Computed values

Compound	experiment	Theory	Remark	Result
GeI₂/HfNBr vdW heterojunction	-	r2SCAN+rVV10 with HSE06 band edges	this method failed a lab check: barrier for holes	band offset VBM(HfNBr) − VBM(GeI₂) -0.749 eV
Dy₂O₂Te(101) [I4/mmm] on top of MgBr₂(0001) [P-3m1]	-	r2SCAN+rVV10	-	work of separation (WoS) 0.312 J/m²; minimum atom–atom distance between film and substrate 3.17 angstrom; interfacial dipole energy 0.316 eV
TaO₂(100) [P4₂/mnm] on top of Cu(100) [Fm-3m], fit 4	-	r2SCAN+rVV10	-	work of separation (WoS) 0.921 J/m²; minimum atom–atom distance between film and substrate 1.94 angstrom; contact potential V_c 0.249 eV
MgTi₂O₅(110) [Cmcm]/In₂O₃(100) [Ia-3]	-	r2SCAN+rVV10 with HSE06 band edges	-	band offset VBM(MgTi₂O₅) − VBM(In₂O₃) -0.438 eV; band offset CBM(MgTi₂O₅) − CBM(In₂O₃) 1.41 eV
Ni(001) on SrSnO3(001) (orthorhombic perovskite structure)	-	r2SCAN+rVV10 with HSE06 band edges	-	φ_Bn 0.428 eV
Dy(0001) [P6₃/mmc] on top of MgB₂(0001) [P6/mmm], fit 3	-	r2SCAN+rVV10	-	work of separation (WoS) 4.82 J/m²; minimum atom–atom distance between film and substrate 2.49 angstrom
Pd(110) [Fm-3m] on top of NdRhO₃(100) [Pnma]	-	r2SCAN+rVV10	this method failed a lab check: work of separation	work of separation (WoS) 2.35 J/m²
K₂S₃(100) [Cmc2₁] on top of InP(110) [F-43m]	-	r2SCAN+rVV10	-	work of separation (WoS) 0.692 J/m²; minimum atom–atom distance between film and substrate 2.12 angstrom; interfacial dipole energy -0.324 eV
Sr₃V₂O₈(01-12) [R-3m] on top of SrTiO₃(110) [Pm-3m]	-	r2SCAN+rVV10	-	work of separation (WoS) 1.35 J/m²; minimum atom–atom distance between film and substrate 2.14 angstrom; interfacial dipole energy -0.477 eV
Cr/InP(110) contact	Cr on InP: Schottky barrier for electrons = 0.45 eV (300 K, n-type, highest reported value)	r2SCAN with HSE06 band edges	this method failed a lab check: a barrier's change between two contacts on one III–V crystal; this method failed a lab check: a barrier's change between two nitrides or other such compounds on Si or Ge	φ_Bn 0.387 eV; φ_Bp 0.949 eV
Pt(110) [Fm-3m]/Cu₃TaTe₄(110) [P-43m]	-	r2SCAN+rVV10 with HSE06 band edges	this method failed a lab check: a barrier's change between two metals on one substrate	φ_Bn 0.712 eV; φ_Bp 0.920 eV
P6/mmm MgB2(0001) on Fm-3m Pt(111)	-	r2SCAN+rVV10	-	work of separation (WoS) 4.55 J/m²; minimum atom–atom distance between film and substrate 2.09 angstrom; contact potential V_c -0.124 eV